FePt5 [No. 65] by HISS (remark: without LO-TO splitting) => highest phonon wavenumber at q = 0 (without LO–TO splitting) 213 cm⁻¹
CdGaSbSe [No. 160], -2% equibiaxial strain in (0001) by HSE06 => lattice strain Δd/d0 of the (0001) planes 1.185 %
Cu2Ga2Se3Te [No. 5], strained +2.4% in shear between [100] and [010] by HSE06 => computed smallest direct gap 1.284 eV, E_strain 1.705 meV atom⁻¹, shear stress σs 0.970 GPa
MnCuGa [No. 194], +1.6% equibiaxial strain in (11-20) by r2SCAN => minimum optical phonon frequency ω_min at the Γ point (imaginary modes negative) 82.28 cm⁻¹
ZnCdAl2Ga2O8 [No. 12] by MACE-MPA-0 (machine-learned potential) => shear modulus (VRH average) 75.53 GPa, Young's modulus (Voigt–Reuss–Hill average) 198.5 GPa, highest Γ-point phonon frequency of the simulation cell 687.6 cm⁻¹, mixing enthalpy with respect to C2/m ZnCdGa4O8 and C2/m ZnCdAl4O8 11.58 meV atom⁻¹, Poisson's ratio (Voigt–Reuss–Hill average) 0.314, aggregate compressional wave velocity VP 7.143 km s⁻¹
LiCd2Ti6C3 [No. 8] by vdW-DF-C09 => near-Fermi-level density of states (DOS, window half-width ≈ 0.4 eV) 0.709 states/eV per atom
Rb2LiIrF6 [Fm-3m] by ωB97X => average volume per atom 14.3 Å³ per atom
Nb3Pd [Pm-3n] by PBEsol => minimum optical phonon frequency ω_min at the Γ point (imaginary modes negative) 82.39 cm⁻¹
BaSnSeO6 [No. 149] by r2SCAN+D3(BJ) => static k value 10.2
PtAg5 [No. 187] by TM => ΔHf -0.01 eV/atom
Pt3Pd2Cu [No. 164] by EAM (force field) => bulk modulus K 241 GPa
In3Ga3SSe5 [No. 8] by rVV10 => bulk modulus K 28 GPa
LaAg2Pt3 [No. 65] by PBEsol => aggregate compressional wave velocity VP 4.018 km s⁻¹, speed of sound (shear waves, polycrystal) 2.034 km s⁻¹, Debye temperature from elastic constants 254.2 K
WRh2 [No. 71] by PBEsol (remark: without LO-TO splitting) => highest phonon wavenumber at q = 0 (without LO–TO splitting) 227 cm⁻¹
LuOH [No. 166] by HSE06+BSE => refractive index at λ = 589 nm from the Bethe–Salpeter equation 2.306
ZrTiN2O [No. 42] by PBEsol (remark: doubtful: it relaxed to a cell whose proportions differ from the given one's by over 8%) => highest Γ-point phonon frequency of the simulation cell 851.4 cm⁻¹, mixing enthalpy with respect to I4/mmm Zr2N2O and I4/mmm Ti2N2O 26.42 meV atom⁻¹